Calculated properties

[r²SCAN+rVV10] Y3Sn5Bi2 in Cmmm: solar-weighted absorptance of a planar surface = 31 %, −ε1/ε2 at 633 nm = 0.38, reflectance at 633 nm = 65 %, T_vis (daylight, 10 nm thick film) = 18 %, ΔR between polarizations at 633 nm = 8 points, ωp,mid/ωp,max (principal values) = 0.82
[r²SCAN+rVV10] trigonal Pt3 Sn2 Te2 in P-3m1, No. 164: solar-weighted absorptance of a planar surface = 40 %, −ε1/ε2 at 1064 nm = 0.18, reflectance at 1064 nm = 61 %, T_vis (daylight, 10 nm thick film) = 28 %, ΔR between polarizations at 1064 nm = 13 points, ωp,mid/ωp,max (principal values) = 1